Calculated properties

With rev-vdW-DF2, we obtain for germanium ditelluride (GeTe$_{2}$) [No. 186] a formation enthalpy of 0.04 eV per atom.